Calculated properties

Within r²SCAN, CuAg6Au5 [Immm] is found to have a mean interband ε2 from 800 to 2500 nm of 11.
Within r²SCAN, ZrPt$_{2}$Cu intermetallic [Pmmn, orthorhombic] is found to have a mean interband ε2 from 800 to 2500 nm of 23.
the scandium ruthenium rhodium carbide ScRu$_{2}$RhC [P4/mmm, tetragonal] was studied in r²SCAN, where its mean interband ε2 from 800 to 2500 nm equals 19.
NaGe$_{6}$As$_{6}$ [C2/m, monoclinic] was studied in r²SCAN, where its mean interband ε2 from 800 to 2500 nm equals 6.4.
Within r²SCAN, Sr$_{6}$In$_{5}$Sn intermetallic [Cmmm, orthorhombic] is found to have a mean interband ε2 from 800 to 2500 nm of 27.
Within r²SCAN, the titanium gallium aluminum oxide Ti$_{4}$GaAlO$_{2}$ [P$\bar{6}$m2, hexagonal] is found to have a mean interband ε2 from 800 to 2500 nm of 31.
Y$_{6}$Rh$_{2}$Te$_{3}$S [C2/m, monoclinic] was studied in r2SCAN+rVV10, where its mean interband ε2 from 800 to 2500 nm equals 16.
Co$_{2}$NiPdAl$_{4}$ intermetallic [R$\bar{3}$m, rhombohedral] was studied in r²SCAN, where its mean interband ε2 from 800 to 2500 nm equals 9.0.
the scandium ruthenium rhodium silicide ScRuRhSi$_{2}$ [I$\bar{4}$m2, tetragonal] was studied in r²SCAN, where its mean interband ε2 from 800 to 2500 nm equals 20.
Ir$_{2}$HfSn intermetallic [P6$_{3}$/mmc, hexagonal] was studied in r²SCAN, where its mean interband ε2 from 800 to 2500 nm equals 25.
YCo4Sn2Ge4 [I-42m] was studied in r²SCAN, where its mean interband ε2 from 800 to 2500 nm equals 15.
Zr4BN2 [Cmcm] was studied in r²SCAN, where its mean interband ε2 from 800 to 2500 nm equals 33.